DFT results

| crystal | system | functional | remark | result |
|---|---|---|---|---|
| low quartz (silica) | nitrogen–phosphorus complex (N_O–P_Si), charge -1, spin 1/2, about C1 symmetry, nucleus: O with 1 Si at 1.61 Å and 1 P at 1.65 Å, 1.65 Å from the atom with the most spin | HSE06 | this charge is never the stable one | Fermi contact hyperfine coupling a_iso of ¹⁷O -47.0 MHz; ¹⁷O axial hyperfine parameter b with A∥ = a + 2b -2.10 MHz; quadrupolar coupling constant χ of oxygen-17 -7.44 MHz; η_EFG 0.34; net unpaired spin inside the atomic Voronoi polyhedron 0.018 electrons; s-projected spin magnetization within the atom's PAW sphere 0.005 electrons |
| a-InGaZnO4 obtained at a quenching rate of 270 K ps⁻¹ | O atom (bonded to 3 Ga at 1.84 to 1.89 Å), undefected host, quenched structure no. 5 | r²SCAN | such values missed their lab check; a learned potential made the glass | C_Q (e²qQ/h) of ¹⁷O 4.78 MHz; quadrupolar asymmetry 0.35 |